First-principles data

formula & space group & system & theory & result & observed \\
\hline
Ta3Mo2Co & P4/mmm & - & HSE12 & lowest Γ-point phonon frequency excluding acoustic modes (imaginary reported as negative) 59.81 1/cm & - \\
HgTl2PbBr4 & C2/m & - & DFT-PBEsol & lowest Γ-point phonon frequency excluding acoustic modes (imaginary reported as negative) 13.70 1/cm; orientationally averaged electronic relative permittivity εr,∞ 6.377; orientationally averaged refractive index in the long-wavelength limit 2.525 & - \\
L12 TiRh3 & - & -1.5% axial strain in the [111] direction & BEEF-vdW & lowest Γ-point phonon frequency excluding acoustic modes (imaginary reported as negative) 161.6 1/cm & - \\
Zn2SnGeP4 & I-4 & [100]–[001] shear strain: +3.6% & r²SCAN+D3(BJ) & lowest Γ-point phonon frequency excluding acoustic modes (imaginary reported as negative) 91.75 1/cm; orientationally averaged electronic relative permittivity εr,∞ 10.54; orientationally averaged refractive index in the long-wavelength limit 3.246 & - \\
Cs3RbTe2 & P-4m2 & -0.75% isotropic strain within the (001) plane & DFT-HSE06 & lowest Γ-point phonon frequency excluding acoustic modes (imaginary reported as negative) 36.93 1/cm & - \\
VNiC & P-62m & - & DFT-PBEsol & lowest Γ-point phonon frequency excluding acoustic modes (imaginary reported as negative) 163.3 1/cm & - \\
ε-titanium(II) oxide & - & -0.8% isotropic strain within the (10-10) plane & DFT-PBEsol & lowest Γ-point phonon frequency excluding acoustic modes (imaginary reported as negative) 255.7 1/cm & - \\
TaSe2 & P-6m2 & -3% biaxial strain in the (0001) plane & rVV10 & lowest Γ-point phonon frequency excluding acoustic modes (imaginary reported as negative) 13.73 1/cm & - \\
K2CdZnF6 & Fm-3m & - & DFT-PBEsol & lowest Γ-point phonon frequency excluding acoustic modes (imaginary reported as negative) -74.71 1/cm; orientationally averaged electronic relative permittivity εr,∞ 2.409; orientationally averaged refractive index in the long-wavelength limit 1.552; Δn (ne − no) 0.000 & - \\
Cd2Sn2P3Sb & C2 & +4.5% biaxial strain in the (010) plane & PET-OMat-S (machine-learned potential) & lowest Γ-point phonon frequency excluding acoustic modes (imaginary reported as negative) 48.75 1/cm & - \\
Bi2SSeTe & P21/m & - & rVV10 & lowest Γ-point phonon frequency excluding acoustic modes (imaginary reported as negative) 36.76 1/cm & - \\
BaCaCu2Zn2 & P-3m1 & fixed BaCaAg2Zn2 cell & DFT-r2SCAN & lowest Γ-point phonon frequency excluding acoustic modes (imaginary reported as negative) 42.42 1/cm & - \\
ScNi4Cu & F-43m & at 2 GPa & DFT-HSE06 & lowest Γ-point phonon frequency excluding acoustic modes (imaginary reported as negative) 122.0 1/cm & - \\
rhombohedral potassium metaniobate & - & [11-20]–[1-100] shear strain: +1.5% & r²SCAN+D3(BJ)-ATM & lowest Γ-point phonon frequency excluding acoustic modes (imaginary reported as negative) 182.1 1/cm; orientationally averaged electronic relative permittivity εr,∞ 4.935; orientationally averaged refractive index in the long-wavelength limit 2.221 & unstrained KNbO3 (Amm2): electronic permittivity 4.69, refractive index 2.33 (at 633 nm) \\
In3GaAlSb5 & R3m & - & PET-OMAD-S (machine-learned potential) & lowest Γ-point phonon frequency excluding acoustic modes (imaginary reported as negative) 28.19 1/cm & - \\
Mn2SnS4 & Cmmm & [010]–[100] shear strain: +2.25% & DFT-r2SCAN & lowest Γ-point phonon frequency excluding acoustic modes (imaginary reported as negative) 74.54 1/cm & - \\